Calculated properties

We ran N12-SX on a Li<sub>2</sub>RaGeSe<sub>4</sub>(100) slab (I-42m) (film thickness 7.0 Å) and found that its ionization potential (IP) is 6.20 eV.
We ran r2SCAN+D4 on a 2D slab of SbSeCl (R-3m) (thickness 1 layer) (remark: doubtful) and found that its ionization potential (IP) is 6.85 eV.
We ran HISS on a (010)-oriented film of IrAsTe (approximately 12 Å thick, with S on the outermost Te sites) and found that its ionization potential (IP) is 6.21 eV.
We ran r2SCAN+D3(BJ) on a 2D slab of ZrS<sub>2</sub>Br<sub>2</sub> (P-1) (2 ML) and found that its ionization potential (IP) is 6.34 eV.
We ran DFT (r2SCAN) on the (010) surface of MgZn<sub>3</sub>O<sub>4</sub> (magnesium zinc oxide) (P2<sub>1</sub>/m) (film thickness 6.0 Å) and found that its ionization potential (IP) is 5.18 eV.
We ran DFT-PBEsol on an YSO(110) slab (Cmce) (film thickness 7.7 Å) and found that its ionization potential (IP) is 4.59 eV.
We ran DFT-PBEsol on the (311) surface of RaF2 (Fm-3m) (9.5 Å film) and found that its ionization potential (IP) is 5.91 eV.
We ran DFT-PBEsol on the (110) surface of Rb<sub>3</sub>CrH<sub>6</sub> (rubidium chromium hydride) (Fm-3m) (film thickness 12.3 Å) and found that its ionization potential (IP) is 3.20 eV.